First-principles data

BEEF-vdW run on Ca1 La2 O6 Ru1 (P2_1/c), point defect Ca_Ru×, supercell of 40 atoms finished: total spin moment ms of the cell = 7.999 μB, largest atomic spin magnetic moment = 1.864 μB
r²SCAN run on Au2 Y3 Zn3 (Cmcm) finished: density of states N(E) averaged over approximately EF ± 0.4 eV = 0.705 states/eV per atom
BEEF-vdW run on TiAgIn (C2/m), (100) surface, 14.3 Å film (remark: doubtful) finished: workfunction = 4.22 eV
HSE06 run on P1 Pd6 S7 Y2 (R3), distant dopant pair (remark: doubtful: it includes the strain energy of another functional's geometry) finished: pair interaction energy (negative = attractive) = 0.024 eV
rev-vdW-DF2 run on Cu1 S3 Sr1 Y1 (Cmcm), point defect As_S (5-fold site), on 1 of 18 sublattice sites (remark: doubtful: it includes the strain energy of another functional's geometry) finished: substitutional energy = 2.93 eV
r²SCAN run on As2 Au1 Ge1 (I-42d), point defect Cu_Au, on 1 of 8 sublattice sites finished: substitutional energy = -0.17 eV
SevenNet-l3i5 (machine-learned potential) run on NiAu2Zn2 (C2/m), (001) surface, 15.9 Å film finished: surface energy γ = 0.77 J m-2
MACE-MPA-0 (machine-learned potential) run on PtAlIn3Ga (I212121) finished: cell volume per atom = 22.5 Å³ per atom
TASK run on Cl2 O2 Pb2 Sr1 (C2/m), free-standing 2D crystal, 3 ML finished: calculated band gap Eg = 3.97 eV
r²SCAN run on Ag4 Ta1 (I4/m) finished: cell volume per atom = 17.1 Å³ per atom
HSE06 run on Cu1 Mo3 (Pm-3n) finished: cell volume per atom = 14.5 Å³ per atom
vdW-DF3-opt1 run on Al5 In3 (Amm2) finished: density of states N(E) averaged over approximately EF ± 0.4 eV = 0.433 states/eV per atom